Computed values

Calculations on the gas-phase electron-impact dissociative ionization TaHCl2 + e⁻ → H⁺ + TaCl2 + 2e⁻ with B2GP-PLYP-D3(BJ)//ωB97X-D3(BJ) (remark: not checked against measurements; a ground state's spin is unsure) yield a thermodynamic threshold (T = 0 K) of 16.59 eV. With ωB97M-V//ωB97X-D3(BJ), we obtain for the gas-phase dissociative electron attachment e⁻ + SiMe3(acac) → SiMe2(acac)⁻ (rearranged) + CH3 (acac: acetylacetonato) (remark: not checked against measurements) a thermodynamic threshold (T = 0 K) of 1.85 eV. Calculations on the gas-phase ion-pair dissociation e⁻ + PbCl4 → PbCl3⁺ + Cl⁻ + e⁻ with B2GP-PLYP-D3(BJ)//ωB97X-D3(BJ) (remark: not checked against measurements) yield a thermodynamic threshold (T = 0 K) of 8.23 eV. With PBE0-D3(BJ)//ωB97X-D3(BJ), we obtain for the gas-phase ion-pair formation e⁻ + C2F5 → CF3⁺ + CF2⁻ + e⁻ (parent molecule: pentafluoroethyl radical) (remark: not checked against measurements) a thermodynamic threshold (T = 0 K) of 11.34 eV. Calculations on the gas-phase dissociative ionization e⁻ + BrNO → NO⁺ + Br + 2 e⁻ with B2GP-PLYP-D3(BJ)//ωB97X-D3(BJ) (remark: not checked against measurements) yield a thermodynamic threshold (T = 0 K) of 10.39 eV. With B2GP-PLYP-D3(BJ)//ωB97X-D3(BJ), we obtain for the gas-phase ion-pair dissociation e⁻ + InCl2Br → InClBr⁺ + Cl⁻ + e⁻ (remark: not checked against measurements) a thermodynamic threshold (T = 0 K) of 8.03 eV. With PBE0-D3(BJ)//ωB97X-D3(BJ), we obtain for the gas-phase dissociative ionization e⁻ + PdCp(NH2) → Pd(NH2) + Cp⁺ + 2 e⁻ (remark: not checked against measurements) a thermodynamic threshold (T = 0 K) of 10.46 eV. Calculations on the reaction Si(O)HBr(g) + e⁻ → SiOBr⁻(g) + H(g) with B2GP-PLYP-D3(BJ)//ωB97X-D3(BJ) (remark: not checked against measurements) yield a thermodynamic threshold (T = 0 K) of 0.20 eV. Calculations on the gas-phase ion-pair formation e⁻ + Ta(NEt)Br3 → Ta(NEt)Br2⁺ + Br⁻ + e⁻ with r2SCAN-D4//ωB97X-D3(BJ) (remark: not checked against measurements) yield a thermodynamic threshold (T = 0 K) of 8.56 eV. Calculations on the gas-phase ion-pair formation e⁻ + SiH(OH)2 → SiH(OH)⁺ + OH⁻ + e⁻ with CCSD(T)//ωB97X-D3(BJ) (remark: not checked against measurements) yield a thermodynamic threshold (T = 0 K) of 10.91 eV. With CCSD(T)//ωB97X-D3(BJ), we obtain for the gas-phase electron-impact dissociative ionization e + Al(SH)3 → Al(SH)2⁺ + SH + 2e (remark: not checked against measurements) a thermodynamic threshold (T = 0 K) of 11.14 eV. With PBE0-D3(BJ)//ωB97X-D3(BJ), we obtain for the formation of the ZrF(OH)2⁺/OH⁻ ion pair in electron collisions with free ZrF(OH)3 molecules (remark: not checked against measurements) a thermodynamic threshold (T = 0 K) of 10.51 eV. Calculations on the gas-phase dissociative electron attachment e⁻ + TiI3 → TiI2 + I⁻ with CCSD(T)//ωB97X-D3(BJ) (remark: not checked against measurements; some of this molecule's thresholds have a large triples correction) yield a thermodynamic threshold (T = 0 K) of -0.01 eV. With r2SCAN-D4//ωB97X-D3(BJ), we obtain for the gas-phase dissociative ionization e⁻ + P(NMe2)2 → P(NMe2) + NMe2⁺ + 2 e⁻ (remark: not checked against measurements; a ground state's spin is unsure; the ion is taken intact, though it has a lower isomer) a thermodynamic threshold (T = 0 K) of 11.24 eV. Calculations on the gas-phase dissociative electron attachment e⁻ + AsI3 → AsI2 + I⁻ with ωB97M-V//ωB97X-D3(BJ) (remark: not checked against measurements) yield a thermodynamic threshold (T = 0 K) of -1.17 eV. Calculations on dissociative electron capture by gaseous FeI2(CO)2 to give FeI(CO)2 + I⁻ with PBE0-D3(BJ)//ωB97X-D3(BJ) (remark: not checked against measurements; a ground state's spin is unsure) yield a thermodynamic threshold (T = 0 K) of -0.90 eV. Calculations on the gas-phase dissociative ionization e⁻ + ZrCp(OH) → Zr(OH) + Cp⁺ + 2 e⁻ with ωB97M-V//ωB97X-D3(BJ) (remark: not checked against measurements) yield a thermodynamic threshold (T = 0 K) of 12.79 eV. With CCSD(T)//ωB97X-D3(BJ), we obtain for the gas-phase dissociative ionization e⁻ + Si(CF3) → Si⁺ + CF3 + 2 e⁻ (remark: not checked against measurements) a thermodynamic threshold (T = 0 K) of 10.94 eV. With CCSD(T)//ωB97X-D3(BJ), we obtain for the gas-phase electron-impact dissociative ionization POF3 + e⁻ → F⁺ + POF2 + 2e⁻ (remark: not checked against measurements) a thermodynamic threshold (T = 0 K) of 23.45 eV. Calculations on the gas-phase ion-pair dissociation e⁻ + NbOBr3 → NbOBr2⁺ + Br⁻ + e⁻ with PBE0-D3(BJ)//ωB97X-D3(BJ) (remark: not checked against measurements) yield a thermodynamic threshold (T = 0 K) of 9.00 eV. With PBE0-D3(BJ)//ωB97X-D3(BJ), we obtain for the gas-phase dissociative ionization e⁻ + Al(CH2SiMe3)Cl2 → AlCl2⁺ + CH2SiMe3 + 2 e⁻ (remark: not checked against measurements) a thermodynamic threshold (T = 0 K) of 11.48 eV. With r2SCAN-D4//ωB97X-D3(BJ), we obtain for the gas-phase ion-pair formation e⁻ + Si(NCO) → Si⁺ + NCO⁻ + e⁻ (remark: not checked against measurements) a thermodynamic threshold (T = 0 K) of 9.60 eV. With B2GP-PLYP-D3(BJ)//ωB97X-D3(BJ), we obtain for the gas-phase dissociative ionization e⁻ + Sn(nBu)Cl2 → Sn(nBu)Cl + Cl⁺ + 2 e⁻ (remark: not checked against measurements) a thermodynamic threshold (T = 0 K) of 15.37 eV. Calculations on the gas-phase dissociative electron attachment e⁻ + FeCpCl(CO)2 → FeCp(CO)2 + Cl⁻ with PBE0-D3(BJ)//ωB97X-D3(BJ) (remark: not checked against measurements) yield a thermodynamic threshold (T = 0 K) of -0.65 eV.